Computed values

AbBcBbA BcCaCcB-stacked bilayer WGe2N4 with parallel layer orientation, bottom-up stacking notation, uppercase anions by rev-vdW-DF2 with spin-orbit coupling (remark: not checked against measurements) -> ΔV (electrostatic potential averaged over atomic sites, top layer − bottom layer) 107.5 mV
pair of In2S3 monolayers isostructural with α-In2Se3 and stacked as AbBcA (lower, fourfold side down) and BaCcB (upper, fourfold side up), -2% in-plane biaxial strain, sites labeled bottom to top, uppercase for anions and lowercase for cations by HSE06 on r2SCAN+rVV10 geometries (remark: not checked against measurements; a layer's own planes slip at some shifts, so it may keep its form only by symmetry) -> ΔV (electrostatic potential averaged over atomic sites, top layer − bottom layer) -3.9 mV